compound; symmetry; theory; result
Ca₂TiTaO₆; P2₁/m; r²SCAN+U; "occupation n_3d per Ti atom 2.1; band center ε_3d − E_VBM of occupied Ti states -3.38 eV; occupation n_5d per Ta atom 2.4; band center ε_5d − E_VBM of occupied Ta states -6.50 eV; occupation n_2p per O atom 5.1; band center ε_2p − E_VBM of occupied O states -4.86 eV"
Ti₆ZnAl₂; C2/m; r2SCAN; "occupation n_3d per Ti atom 3.0; titanium 3d band centre (filled states only, Fermi level at zero) -1.32 eV; occupation n_3d per Zn atom 9.9; zinc 3d band centre (filled states only, Fermi level at zero) -7.34 eV; occupation n_3p per Al atom 2.6; aluminum 3p band centre (filled states only, Fermi level at zero) -2.63 eV"
TbRh₂B₂C; I4/mmm; r2SCAN; "occupation n_2p per C atom 3.4; carbon 2p band centre (filled states only, Fermi level at zero) -4.30 eV"
Cu₁₃Al₃; Amm2; r2SCAN; "occupation n_3d per Cu atom 9.8; copper 3d band centre (filled states only, Fermi level at zero) -3.36 eV; occupation n_3p per Al atom 2.8; aluminum 3p band centre (filled states only, Fermi level at zero) -4.24 eV"
V₂CrGa; Ama2; r2SCAN; "occupation n_3d per V atom 3.9; vanadium 3d band centre (filled states only, Fermi level at zero) -1.65 eV; occupation n_3d per Cr atom 5.1; chromium 3d band centre (filled states only, Fermi level at zero) -2.00 eV; occupation n_4s per Ga atom 1.2; gallium 4s band centre (filled states only, Fermi level at zero) -7.36 eV"
Zr2FeCo; Fm-3m; r2SCAN; "occupation n_4d per Zr atom 3.2; zirconium 4d band centre (filled states only, Fermi level at zero) -2.23 eV; occupation n_3d per Fe atom 6.9; iron 3d band centre (filled states only, Fermi level at zero) -1.56 eV; occupation n_3d per Co atom 7.8; cobalt 3d band centre (filled states only, Fermi level at zero) -2.24 eV"
YScPtAu; P4mm; r2SCAN; "occupation n_4d per Y atom 2.1; yttrium 4d band centre (filled states only, Fermi level at zero) -2.76 eV; occupation n_3d per Sc atom 1.8; scandium 3d band centre (filled states only, Fermi level at zero) -2.71 eV; occupation n_5d per Pt atom 9.0; platinum 5d band centre (filled states only, Fermi level at zero) -3.57 eV"
Ag₂MnF₈; C2/m; r²SCAN+U; "occupation n_4d per Ag atom 9.3; band center ε_4d − E_VBM of occupied Ag states -2.25 eV; occupation n_3d per Mn atom 4.6; band center ε_3d − E_VBM of occupied Mn states -4.42 eV; occupation n_2p per F atom 5.6; band center ε_2p − E_VBM of occupied F states -3.16 eV"